First-principles data

Task: estimate the r²SCAN+rVV10 result for a free-standing (010) film of 6 cation layers cut from polar orthorhombic (Pca21) ZrO2 (polar axis c, with 2 HCl taken up on each face per 27 Å² cell) (remark: not checked against measurements).
Answer: bond length averaged over surface chlorine atoms attached to 1 cation 2.41 Å, average Bader charge of surface Cl bonded to 1 cation -0.63 e, average bond length of 4-fold coordinated surface O 2.19 Å, Bader partial charge averaged over surface oxygen atoms bridging 4 cations -1.34 e, mean cation–OH bond distance for 2-fold coordinated OH at the surface 2.18 Å and mean Bader charge qB of surface OH species shared by 2 metal centres -0.68 e